Simulation summary

HSE06 gives cobalt in an interstitial position (Co_i) in monoclinic HfO2 (total magnetic moment 1 μB for q = +2 and 2 μB for q = +1) (remark: a lower electronic state was found; the host also self-traps holes; such energies were too low in their lab check) a vertical emission energy for radiative hole capture at charge state +1 of 1.73 eV and a vertical photoionisation energy for hole release from charge state +2 of 4.37 eV.